Formula  Symmetry  Method  V/N [Å3/atom]
Nb2Si (niobium silicide)  No. 140  HSE06 hybrid DFT  16.1